Crystal & Theory & Remark & Phonon-limited resistivity at 373 K (along a) [μΩ cm] & Phonon-limited resistivity at 373 K (along c) [μΩ cm] & Phonon-limited resistivity at 373 K (averaged over directions) [μΩ cm] \\
\hline
α-BW & r²SCAN + Boltzmann transport & this method missed its lab check & 17.6 & 24.4 & 19.4 \\